Calculated properties

the reaction SiH2Br* → SiHBr* + H* on Si-terminated Mo3Si(110) / r²SCAN+rVV10//rev-vdW-DF2 (remark: the same calculation in rev-vdW-DF2 missed its lab check) / energy barrier for the surface reaction from the adsorbed initial state 0.33 eV
Si$_{2}$H$_{6}$(ads) → 2 SiH$_{3}$(ads) on Mo(110) with 10.7 preadsorbed Si atoms per nm², 1.12 nm² cell / rev-vdW-DF2 (remark: this method missed its lab check on clean surfaces' barriers) / energy barrier for the surface reaction from the adsorbed initial state 0.69 eV / E$_{a}$ of the reverse step, with the products adsorbed apart as the reference 1.97 eV / E$_{TS}$ relative to the gas-phase reactant 0.29 eV